CaYAlTiO6 (Pc, monoclinic) by r2SCAN -> computed min. direct gap 3.78 eV
Ag2HgSiSe3S (Cm) by HSE06 -> computed min. direct gap 1.28 eV, computed band gap with SOC 1.20 eV
Ac2MgHfSe6 (P21/c, monoclinic) by HSE06 -> computed min. direct gap 2.53 eV
AcBO3 (P21/m) by HSE06 -> computed min. direct gap 6.40 eV